formula & space group & case & method & theoretical largest energy gap near the Fermi level [eV] & theoretical gap between the highest occupied and lowest unoccupied levels [eV] \\
\hline
ordered In0.6Al0.4As & I-4m2 & neutral missing As atom (v_As) (next to 4 In), periodic cell with 30 atoms & r2SCAN+D4 & 0.467 & 0.000 \\